a-Al<sub>2</sub>O<sub>3</sub> surface at a coverage of 7.2 OH/nm², band of the symmetric Si-C stretch of CH3 bonded to Si (mixed with the Al-O stretch of O bonded to Al and Si; one mode per cell) at the reacting site after the step O-H* + SiMe3(NMe2) → O-SiMe3* + HNMe2, 1.1 nm² cell
functional: DFT-PBEsol
remark: not checked against measurements; one small patch, and a learned potential made the glass; the product may have lower forms
infrared band strength per cell for out-of-plane polarisation: 4.2 km/mol

clean (100) surface of copper, band of the symmetric C-H stretch of CH3 bonded to N (2 modes per cell) at the reacting site after the step SiMe3(NMe2) → SiMe3* + NMe2*, 1.0 nm² cell
functional: DFT-PBEsol
remark: not checked against measurements; the product may have lower forms
infrared band strength per cell for out-of-plane polarisation: 0.5 km/mol

a-InGaZnO<sub>4</sub> surface at a coverage of 6.9 OH/nm², band of the Ga-O stretch of OH bonded to Ga (one mode per cell) at the reacting site after the step O-Si(SiCl3)Cl2* + H2O → O-Si(SiCl3)Cl(OH)* + HCl (earlier: Si2Cl6 binds at O-H and loses Cl as HCl; SiCl3 = trichlorosilyl), 1.2 nm² cell
functional: rev-vdW-DF2
remark: not checked against measurements; one small patch, and a learned potential made the glass; the product may have lower forms
infrared band strength per cell for out-of-plane polarisation: 11 km/mol

clean (111) surface of iridium, band of the bend of IrH bonded to 9 Ir (mixed with the rock of GeH3 bonded to Ir; the higher in wavenumber of 2 such; one mode per cell) at the reacting site after the step GeH4 → GeH3* + H*, 1.0 nm² cell
functional: rev-vdW-DF2
remark: not checked against measurements; the product may have lower forms
infrared band strength per cell for out-of-plane polarisation: 0.4 km/mol

Si(110) with adsorbed H covering the rest of the surface, band of the symmetric B-H stretch of BH2 bonded to Ge (one mode per cell) at the reacting site after the step BH3(g) → BH2* + H* (at two bonded surface atoms (bare Ge and bare Ge)), 1.3 nm² cell
functional: rev-vdW-DF2
remark: not checked against measurements; the product may have lower forms
infrared band strength per cell for out-of-plane polarisation: 28 km/mol

α-cristobalite SiO<sub>2</sub>(101) surface with 4.9 single silanol groups per nm², band of the C-C stretch of CH3 bonded to C (one mode per cell) at the reacting site after the step O-SiMe3* + ZnEt2 → O-ZnEt* + SiMe3Et (earlier: SiMe3(NMe2) binds at O-H and loses NMe2 as HNMe2), 1.6 nm² cell
functional: DFT-PBEsol
remark: not checked against measurements; the product may have lower forms; rough, from few k-points
per-cell infrared absorption intensity summed over x and y in the surface plane: 11 km/mol

otherwise clean Si0.25Ge0.75(001)-2×1, band of the bend of SiH bonded to two Ge and Si (mixed with the bend of SiH bonded to three Ge; the higher in wavenumber of 2 such; one mode per cell) at the reacting site before the step H* + H* → H2(g) (at neighbouring atoms of two dimers in one row (Si-H and Si-H)), 2.5 nm² cell
functional: r²SCAN+rVV10
remark: not checked against measurements
infrared band strength per cell for out-of-plane polarisation: 0.0 km/mol

AlN(10-10) with 1 ML NH<sub>2</sub> atop surface Al and 1 ML H atop surface N (one per site), band of the bend of NH bonded to Al and Hf (mixed with the Al-N stretch of NH2 bonded to Al; the lower in wavenumber of 2 such; one mode per cell) at the reacting site after the step N-H* + HfCl4 → N-HfCl3* + HCl, 0.9 nm² cell
functional: DFT-PBEsol
remark: not checked against measurements; the product may have lower forms
infrared band strength per cell for out-of-plane polarisation: 0.0 km/mol

Ge(100)-2×1 saturated with one OH and one H per dimer (OH groups aligned on one side of the row), band of the twist of CH2 bonded to C and N (mixed with the rock of CH3 bonded to C; the lower in wavenumber of 2 such; 2 modes per cell) at the reacting site after the step O-H* + Hf(NEtMe)4 → O-Hf(NEtMe)3* + HNEtMe, 1.3 nm² cell
functional: r²SCAN+rVV10
remark: not checked against measurements; the product may have lower forms
infrared band strength per cell for out-of-plane polarisation: 0.8 km/mol

hydroxylated monoclinic HfO2(-111), with 2.3 terminal OH and 2.3 bridging OH per nm², band of the C-H stretch of CH bonded to two C and Ru (4 modes per cell) at the reacting site after the step O-H* + Ru(EtCp)(dmpd) → O-Ru(EtCp)* + Hdmpd (dmpd = 2,4-dimethylpentadienyl), 1.3 nm² cell
functional: r²SCAN+rVV10
remark: not checked against measurements; the product may have lower forms
infrared band strength per cell for out-of-plane polarisation: 2.5 km/mol

clean (110) surface of molybdenum, band of the rock of CH3 bonded to Al and Mo (mixed with the rock of CH3 bonded to Al; the lower in wavenumber of 2 such; one mode per cell) at the reacting site after the step AlMe3 → AlMe2* + Me*, 1.1 nm² cell
functional: DFT-PBEsol
remark: not checked against measurements; the product may have lower forms
infrared band strength per cell for out-of-plane polarisation: 0.5 km/mol

hydroxyl-covered (0001) facet of hexagonal-phase La<sub>2</sub>O<sub>3</sub> (10.0 OH/nm²), band of the bend of OH bonded to three La (the higher in wavenumber of 2 such; 6 modes per cell) at the reacting site after the step O-H* + MoO2Cl2 → O-MoO2Cl* + HCl, 1.2 nm² cell
functional: DFT-PBEsol
remark: not checked against measurements; one of several forms of this termination; the product may have lower forms; rough, from few k-points
per-cell infrared absorption intensity summed over x and y in the surface plane: 670 km/mol

amorphous Si3N4 with 4.3 NH2 and 4.3 NH per nm², band of the antisymmetric Si-N stretch of N bonded to Hf and three Si (the higher in wavenumber of 2 such; 2 modes per cell) at the reacting site after the step N-H* + HfCl4 → N-HfCl3* + HCl, 1.2 nm² cell
functional: rev-vdW-DF2
remark: not checked against measurements; one small patch, and a learned potential made the glass; the product may have lower forms
infrared band strength per cell for out-of-plane polarisation: 5.8 km/mol

bare Ru(0001), band of the in-plane vibration of H bonded to three Ru (the lower in wavenumber of 2 such; one mode per cell) at the reacting site after the step OMe* → H2C=O* + H* (earlier: OMe is adsorbed alone), 1.0 nm² cell
functional: DFT-PBEsol
remark: not checked against measurements; the product may have lower forms
infrared band strength per cell for out-of-plane polarisation: 0.0 km/mol

clean (111) surface of rhodium, band of the antisymmetric Ti-Cl stretch of Cl bonded to Rh and Ti (one mode per cell) at the reacting site after the step TiCl3* → TiCl2* + Cl* (earlier: TiCl4 dissociates at its bond to Cl), 1.0 nm² cell
functional: rev-vdW-DF2
remark: not checked against measurements; the product may have lower forms
infrared band strength per cell for out-of-plane polarisation: 0.0 km/mol